Computed values

Al_Be in tetragonal beryllium mercury sulfide BeHgS2 (P-4m2, tetragonal) (1/8 substitution) was studied in r2SCAN+SOC (remark: doubtful: it includes the strain energy of another functional's geometry), where its ΔE_sub equals 0.70 eV.
Within WC, monoclinic Al4As3GaP2 (Cm, monoclinic) (remark: doubtful: it includes the strain energy of another functional's geometry) is found to have a ΔH_f of -0.48 eV atom⁻¹.
Within GGA-PBEsol, tetragonal silver zinc antimonide Ag5ZnSb (P4/mmm, tetragonal) is found to have a DOS within ~0.4 eV of E_F of 0.350 states/eV per atom, a Voigt–Reuss–Hill shear modulus of 22.93 GPa, a Young's modulus (Voigt–Reuss–Hill average) of 63.59 GPa, an elastic tensor component C11 of 104.8 GPa, an elastic tensor component C12 of 81.37 GPa and an elastic tensor component C13 of 89.80 GPa.
Pt_Ni (next to 6 Cu and 6 Ni) in trigonal intermetallic NiCu3Al2 (P3m1, trigonal) (with 25% platinum) was studied in GGA-PBEsol, where its DOS within ~0.4 eV of E_F equals 0.462 states/eV per atom, its electron spin polarization in an energy window around E_F equals -5.30 % and its total magnetization of the cell equals 0.276 Bohr magnetons.
Within DD-r2SCANH, Co_Zn in chalcopyrite-type zinc silicon phosphide (1/8 substitution) is found to have a computed max. energy gap near E_F of 1.495 eV, a computed HOMO-LUMO gap of 1.495 eV, a total magnetization of the cell of 3 Bohr magnetons and a maximum site-projected spin moment of 2.309 Bohr magnetons. Experimentally, undoped ZnSiP2 (chalcopyrite, I-42d) has a band gap of 2.17 eV.
Y_W in huanzalaite (magnesium tungstate) (1/8 substitution) was studied in r²SCAN, where its total magnetization of the cell equals 3 Bohr magnetons and its maximum site-projected spin moment equals 0.761 Bohr magnetons.
triclinic intermetallic TaNb3Mo (P-1, triclinic) was studied in MACE-MPA-0 (machine-learned potential), where its min. optical phonon freq. at Γ (imag. as negative) equals 107.5 1/cm.
Within r²SCAN, the (001) surface plane of tetragonal zirconium vanadium manganese germanide Zr2VMnGe2 (P-4m2, tetragonal) (slab thickness = 21.2 Å) (remark: doubtful: it includes the strain energy of another functional's geometry) is found to have a surface energy γ of 2.01 J m-2.
Within r²SCAN, the (001) surface of TiVGe (P4/nmm) (21.0 Å film) is found to have a DOS within ~0.2 eV of E_F of 0.637 states/eV per atom, an electron spin polarization in an energy window around E_F of 21.36 % and a maximum site-projected spin moment of 0.896 Bohr magnetons.
Within HSE, the (010) surface plane of monoclinic titanium vanadium oxide TiVO4 (P2_1/m, monoclinic) (slab thickness = 9.2 Å) is found to have an E_vac − E_CBM of 4.18 eV.
Within PET-OMAD-S+D3(BJ) (machine-learned potential), monoclinic Mo3S2Se3Te (Cm, monoclinic) is found to have a K_0 of 73 GPa.
Within GGA-PBEsol, V_Au⁰ (4-fold site) in tetragonal intermetallic YAu2GaAl (P4/nmm, tetragonal) (relative to the pure elements, supercell of 30 atoms) is found to have a defect formation energy of 1.16 eV.
Within r2SCAN+rVV10, an isolated sheet of triclinic In2S3Si (P-1, triclinic) (layer count 1) is found to have an effective mass of electrons of 0.78 mₑ.
Within optB88-vdW, rhombohedral PS2Ti2 (R-3m, rhombohedral) is found to have a DOS within ~0.4 eV of E_F of 0.475 states/eV per atom.
monoclinic Ir7SbSi10 (Pm, monoclinic) (mid pair) was studied in PET-OMAD-S (machine-learned potential), where its energy of the pair relative to the two isolated defects equals 0.343 eV.
Within r2SCAN+D3(BJ)-ATM, V_As⁰ in rhombohedral AsB4P2Sb (R3m, rhombohedral) (72-atom simulation cell) is found to have a total magnetization of the cell of 0.996 Bohr magnetons and a maximum site-projected spin moment of 0.260 Bohr magnetons.